DFT results

Q: What does RPBE on r²SCAN geometries give for aluminum diffusion via vacancies in cubic HfN [Fm-3m, cubic] (on N's site, paired with a vacancy of N, rich limits set by the pure elements or spontaneous vacancies, ignoring other compounds) (remark: the same calculation in r2SCAN missed its lab check; diffusion in real samples may be far faster)?
A: The activation energy for diffusion including vacancy formation in the hafnium-rich limit is 2.40 eV and the activation energy for diffusion including vacancy formation in the nitrogen-rich limit is 3.17 eV.

Q: What does ωB97X-D3(BJ) give for gaseous WO(OMe)2⁺ (doublet, cation of: dimethoxooxotungsten)?
A: The shortest W–O bond length (central atom to ligand) is 1.671 angstrom, the longest centre–ligand distance r_max(W–O) is 1.799 angstrom, the min ∠O-W-O is 114 deg and the largest O–W–O bond angle is 124 deg.

Task: estimate the HSE06-D3(BJ)//r²SCAN+rVV10 result for the reaction N-[C3H7Cl2Si]* + MoO2Cl2 → N-MoOCl2(O[C3H7Cl2Si])* at a full inhibitor layer of trichloro(propyl)silane (bound by Si(nPr)Cl3 + H* → SiC3H7Cl2* + HCl; 2.6 per nm²), less one molecule per cell, on NH2/NH-terminated amorphous Si3N4 (4.3 NH2/nm², 4.3 NH/nm²) (1.16 nm² cell) (remark: not checked against measurements; its edge-sharing tetrahedra may be unusually reactive; one patch of a glass that a learned potential made; the slab has a lower form).
Answer: ΔE_r for forming the adsorbed products from the non-interacting reactants -0.59 eV

Task: estimate the HSE06-D3(BJ)//r²SCAN+rVV10 result for the etch step (*O)2SiF(OH) + HF(g) → (*O)SiF2(OH) + *OH (HF breaking the Si-O back bond) on α-quartz SiO2(0001) with a geminal silanol density of 9.7 × 10^14 OH/cm² (1.44 nm² cell) (remark: r2SCAN+rVV10 missed its lab check on barriers).
Answer: E(TS) − E(adsorbed state) 1.75 eV, apparent activation barrier relative to the separated reactants 1.23 eV and reverse activation energy 1.20 eV

Q: What does r2SCAN give for an O atom (bonded to 1 In, 1 Ga and 1 Zn; 3.29 Å from the defect) at an O vacancy holding one H (charge -1; as H on metal; the missing O was bonded to 2 In and 2 Zn; nearest metals Zn at 1.9 Å, In at 2.0 Å, In at 2.5 Å, Zn at 2.8 Å and In at 3.5 Å) in amorphous InGaZnO4 (cooled at 270 K/ps) (remark: not checked against measurements; a learned potential made the glass; metals trap two of the electrons, and in HSE06 such forms are almost never as stable as charge +1; includes a lasting rearrangement of the glass; without the cell's charged background, about 0.2 eV higher per unit of positive charge; with the core hole its sign may differ)?
A: The initial-state O 1s core-level binding energy shift relative to the O average in the defect-free film is -0.21 eV and the O 1s BE shift (initial state only, same atom, defective minus pristine) is -0.19 eV.

Task: estimate the ωB97M-V/SMD//B3LYP-D4 result for the H3O⁺-promoted hydrolysis of the Si–N bond of the Si3N4 model cluster Si(NH2)2(OH)-NHSiH3 in water (no further explicit waters, etchant at 1 mol/L, associative path) (remark: this method missed its lab check; the change with temperature is unreliable; probably overstates the barrier, as another protonated group would leave first; with so few waters the separated reactants lie too high, so the etchant seems too reactive; ωB97M-V's Si-N barriers are far below those from measured etch rates).
Answer: Δ‡G at 80 °C (greatest increase from the reactants or any preceding local minimum) 124.6 kJ/mol, log10 of the Eyring rate constant per bond (s⁻¹) at 80 °C and 1 M etchant -5.6, Δ‡G at 160 °C (greatest increase from the reactants or any preceding local minimum) 125.5 kJ/mol and log10 of the Eyring rate constant per bond (s⁻¹) at 160 °C and 1 M etchant -2.2

Q: What does B2GP-PLYP-D3(BJ)//ωB97X-D3(BJ) give for the gas-phase dissociative ionization e⁻ + ScMe2 → ScMe⁺ + CH3 + 2 e⁻ (remark: not checked against measurements)?
A: The minimum energy thermochemically required for the reaction at 0 K is 8.76 eV.

Task: estimate the RPBE result for oxygen vacancy (V_O) in the vicinity of the Si4O5N2/Si(001) interface (4.7 Å into the amorphous Si4O5N2 from interface 1, total charge 0, reaction: among the atoms of Si-Si + a free H atom, a step that forms Si-H) (remark: one path at one site in one model; the start was held apart, and is no minimum; not checked against measurements).
Answer: energy of the initial state relative to the neutral site alone and a free H atom 0.22 eV

Task: estimate the rev-vdW-DF2//r²SCAN+rVV10 result for the reaction [C2H3O2]* + Ta(NMe2)5 → NMe2* + [C2H3O2]Ta(NMe2)4* (Ta(NMe2)5 = pentakis(dimethylamido)tantalum) at a full inhibitor layer of acetic acid (bound by AcOH → C2H3O2* + ½ H2; 6.7 per nm²), less one molecule per cell, on pristine Cu(111) (1.48 nm² cell) (remark: not checked against measurements; a product has no bond to the surface, and might desorb; a surface atom is drawn up, over an unknown barrier).
Answer: ΔE_r for forming the adsorbed products from the non-interacting reactants -0.63 eV

Q: What does B2GP-PLYP-D3(BJ)//ωB97X-D3(BJ) give for the gas-phase ion-pair formation e⁻ + W(NtBu)(NMe2) → W(NtBu)⁺ + NMe2⁻ + e⁻ (remark: not checked against measurements; a ground state's spin is unsure)?
A: The minimum energy thermochemically required for the reaction at 0 K is 9.65 eV.

Q: What does RPBE//rev-vdW-DF2 give for adsorbed PF2 on silicon-terminated MoSi2(10-11) (hexagonal polymorph) (remark: the same calculation in rev-vdW-DF2 missed its lab check; the surface itself rearranges)?
A: The formation energy taking HF(g), PH3(g) and H2(g) as reference states is -1.17 eV.

Q: What does r²SCAN+rVV10//rev-vdW-DF2 give for the surface reaction CH3CH2CH3_ads → CH3CH2CH2_ads + H_ads on NiSi(111), Ni/Si termination (remark: the same calculation in rev-vdW-DF2 missed its lab check)?
A: The E_TS − E_IS, with the adsorbed reactant as initial state is 1.05 eV and the saddle-point energy with respect to the gaseous reactant is 0.70 eV.

Task: estimate the PBEsol on HSE06 geometries result for a nearest-neighbor V(O)–F(O) pair in monoclinic HfO2 [P21/c, monoclinic] (charge 0, spin 1/2, on the O site with 4 Hf at a mean 2.20 Å and the O site with 3 Hf at a mean 2.08 Å, about C1 symmetry, nucleus: Hf with 7 O at 2.04 to 2.27 Å, 3.57 Å from the atom with the most spin) (remark: hardly checked against measurements for such a metal; the orbital term is left out, and may be large; the isotropic part lacks core polarization).
Answer: Hf-177 isotropic HFCC 7.50 MHz and axial hyperfine constant b of hafnium-177 with A∥ = a + 2b -0.34 MHz

Q: What does r2SCAN give for a Zn atom (bonded to 4 O; 2.86 Å from the defect) at an O vacancy holding one H (charge -1; as H on metal; the missing O was bonded to 1 In and 3 Zn; nearest metals Zn at 1.9 Å, Zn at 2.0 Å, Zn at 2.1 Å, In at 2.1 Å and Zn at 3.0 Å) in amorphous In-Zn-O with In:Zn = 1:3 (remark: such values missed their lab check; a learned potential made the glass; it may ionize in a larger cell; metals trap two of the electrons, and in HSE06 such forms are almost never as stable as charge +1)?
A: The zinc-67 quadrupolar coupling C_Q is 14.1 MHz and the EFG tensor asymmetry is 0.67.

Task: estimate the optB88-vdW//r²SCAN+rVV10 result for the reaction Mo(NtBu)2(NMe2)* + H2 → MoH(NtBu)2* + HNMe2 on AlN(0001), with NH2 on three in four of the top Al atoms and NH3 on the rest, carrying the product of N-H* + Mo(NtBu)2(NMe2)2 → N-Mo(NtBu)2(NMe2)* + HNMe2 (1.00 nm² cell) (remark: not checked against measurements; the adsorbed and transition states count from slightly different forms of the surface; the polar slab has an unscreened field; the precursor's own reaction is doubtful; the reference surface relaxed to a lower form).
Answer: surface reaction barrier starting from the adsorbed state 1.79 eV

Task: estimate the r2SCAN result for cubic Ir [Fm-3m, cubic] (under a constant hydrostatic pressure of 8 GPa, in tension along [100], other stresses relaxed, stress and strain counted from the hydrostatic state) (remark: past the first instability in r2SCAN).
Answer: relative change in volume ΔV/V_0 under 12.5% tensile strain 6.1 %, relative change in volume ΔV/V_0 under 15% tensile strain 7.3 %, relative change in volume ΔV/V_0 under 17.5% tensile strain 8.4 %, relative change in volume ΔV/V_0 under 20% tensile strain 9.7 %, relative change in volume ΔV/V_0 under 22.5% tensile strain 10.9 % and relative change in volume ΔV/V_0 under 25% tensile strain 12.2 %

Q: What does r²SCAN+rVV10//rev-vdW-DF2 give for the reaction MoH2Cp2* + H* → MoH2(Cp)* + CpH* on Mo(110) precovered with 4.6 H per nm² (1.75 nm² cell) (remark: the same calculation in rev-vdW-DF2 missed its lab check on clean surfaces' barriers; the barrier may be too low, as DFT didn't follow the whole path; DFT didn't follow the whole path)?
A: The activation barrier with respect to the separately adsorbed reactants is 1.28 eV.

Q: What does r2SCAN give for a freestanding (111) thin film (t = 1.1 nm) of cubic TiN [Fm-3m, cubic] (9 atomic layers, both faces Ti-terminated) (remark: not checked against measurements; magnetic here, unlike the bulk, perhaps spuriously)?
A: The energy ΔE above the bulk crystal at T = 0 K with Ti metal as the reservoir for atoms in excess of stoichiometry is 0.203 eV atom⁻¹ and the surface energy per nominal area at 0 K (excess atoms referenced to Ti metal) is 1.89 J/m².

Task: estimate the HSE06 (partly with r²SCAN force constants) + T-matrix and Boltzmann transport result for Se(O) in α-Al2O3 (neutral, 1e20 defects/cm³, 300 K, relaxation-time approximation) (remark: the same calculation in r2SCAN missed its lab check).
Answer: phonon frequency at 50% cumulative lattice thermal conductivity 4.0 THz and MFP below which phonons contribute 50% of the lattice thermal conductivity 46 nm

Q: What does PBE0-D3(BJ)//ωB97X-D3(BJ) give for the gas-phase ion-pair process e⁻ + RuO(OH) → RuO⁺ + OH⁻ + e⁻ (remark: not checked against measurements; a ground state's spin is unsure)?
A: The minimum energy thermochemically required for the reaction at 0 K is 10.77 eV.

Task: estimate the r²SCAN+rVV10 result for the reaction H2O(g) → OH* + H* (dissociative adsorption) at the two atoms of the upper terrace's last dimer (bare Si and bare Si) on clean Si(001)-(2×1) terraces separated by rebonded SB steps (4.73 nm² cell) (remark: the steps were kept buckled, though a level form with spins is lower in some methods).
Answer: length of the newly formed O-Si bond in the product 1.65 angstrom and length of the newly formed H-Si bond in the product 1.49 angstrom

Q: What does CCSD(T)//ωB97X-D3(BJ) give for O⁻ formation from gaseous TeOF2 by electron-induced ion-pair dissociation, leaving TeF2⁺ (remark: not checked against measurements)?
A: The minimum energy thermochemically required for the reaction at 0 K is 12.28 eV.

Task: estimate the r2SCAN result for amorphous indium gallium zinc oxide (In:Ga:Zn = 1:1:2 in atomic ratio) with interstitial hydrogen (162-atom sample no. 3) (remark: a learned potential made the glass; not checked against measurements; the RPA puts such levels lower in energy).
Answer: E_c − E(+1/-1) between the ground-state sites of the two charge states (q = -1: hydride only) -1.12 eV and trap depth below E_C of the (+1/-1) level, with the energetically preferred site taken for each charge -0.97 eV

Task: estimate the r²SCAN + Landauer transport result for interstitial O at the asymmetric 22° grain boundary (10 -9 -1 7)/(5 -11 6 7) in hcp Ru (site ranked 100 of 136 from the most stable by a learned potential, 0.84 solute atoms per nm²) (remark: this method missed its lab check on pure metals' clean boundaries).
Answer: increase in resistance-area product over the clean boundary 0.040 fΩ m², AR 0.702 fΩ m², mean electron reflectivity seen from the (10 -9 -1 7) grain 52.2 %, mean electron reflectivity seen from the (5 -11 6 7) grain 53.3 % and Landauer conductance per unit area 0.7510 ×10¹⁵ S/m²